Computed values

Within r²SCAN and HSE06, sodium cobalt sulfide (Na2CoS2) in Ibam is found to have a highest polar LO phonon frequency of 346 cm⁻¹.